Calculated properties

## the gas-phase dissociation AlMe2(NSi2H6)⁺ → AlMe(NSi2H6)⁺ (rearranged) + CH3
ωB97M-V//ωB97X-D3(BJ) results
remark: not checked against measurements
D(0 K): 0.85 eV

## gas-phase dissociation CrO2H(OiPr)⁻ → Cr(O)H(OiPr) + O⁻
ωB97M-V//ωB97X-D3(BJ) results
remark: not checked against measurements; the double hybrid and the other functionals disagree
D(0 K): 5.63 eV

## gas-phase dissociation Mo(NtBu)(NH2)⁺ → Mo(NH2) + NtBu⁺ (rearranged)
ωB97M-V//ωB97X-D3(BJ) results
remark: not checked against measurements; a structure keeps a stray imaginary mode
D(0 K): 3.97 eV

## fragmentation pathway [PtOCl2]⁺ → PtCl2 + [O]⁺ (gas phase)
ωB97M-V//ωB97X-D3(BJ) results
remark: not checked against measurements
D(0 K): 6.10 eV

## breakup of the free negative ion AlH2F⁻ into AlH2⁻ and F fragments
ωB97M-V//ωB97X-D3(BJ) results
remark: not checked against measurements
D(0 K): 5.94 eV

## fragmentation pathway [HfClBr]⁺ → HfCl + [Br]⁺ (gas phase)
ωB97M-V//ωB97X-D3(BJ) results
remark: not checked against measurements; includes a large, rough spin-orbit shift
D(0 K): 8.58 eV

## the gas-phase dissociation MeN=CH2⁺ → CH2NCH2 + H⁺, parent molecule: N-methylmethanimine
ωB97M-V//ωB97X-D3(BJ) results
remark: not checked against measurements
D(0 K): 8.18 eV

## the gas-phase dissociation MoF6⁺ → MoF5⁺ + F
ωB97M-V//ωB97X-D3(BJ) results
remark: not checked against measurements
D(0 K): 0.25 eV

## dissociation of gaseous MoCl(CO)3⁻ into MoCl(CO)2⁻ and CO
ωB97M-V//ωB97X-D3(BJ) results
remark: not checked against measurements
D(0 K): 2.62 eV

## gas-phase dissociation CuCl(CNMe)⁻ → Cu(CNMe)⁻ (as loosely held pieces) + Cl, CNMe: methyl isocyanide
ωB97M-V//ωB97X-D3(BJ) results
remark: not checked against measurements
D(0 K): 4.85 eV

## the gas-phase dissociation Fe(O2CH)⁻ → Fe + O2CH⁻
ωB97M-V//ωB97X-D3(BJ) results
remark: not checked against measurements
D(0 K): 1.27 eV

## the gas-phase dissociation GaPhCl2⁺ → GaCl2 + Ph⁺
ωB97M-V//ωB97X-D3(BJ) results
remark: not checked against measurements
D(0 K): 2.47 eV

## the gas-phase dissociation ZrCl2(NH2)2⁻ → ZrCl(NH2)2⁻ + Cl
ωB97M-V//ωB97X-D3(BJ) results
remark: not checked against measurements
D(0 K): 5.15 eV

## gas-phase dissociation ZrCpMe3⁺ → ZrCpMe2 + CH3⁺
ωB97M-V//ωB97X-D3(BJ) results
remark: not checked against measurements
D(0 K): 4.62 eV

## gas-phase dissociation SnCl3(OiPr)⁺ → SnCl2(OiPr) + Cl⁺
ωB97M-V//ωB97X-D3(BJ) results
remark: not checked against measurements; the ion is at best metastable
D(0 K): 6.97 eV

## the gas-phase dissociation Mo(CO)2(N2)⁻ → Mo(CO)2⁻ + N2
ωB97M-V//ωB97X-D3(BJ) results
remark: not checked against measurements
D(0 K): 1.01 eV